First-principles data

formula; space group; method; remark; mixing energy relative to Ga2Al2AsSb3 and Ga2In2AsSb3 in the R3m structure [meV atom⁻¹]
Ga6Al2In4As3Sb9; Cm; PBE0; doubtful: it includes the strain energy of another functional's geometry; -5.312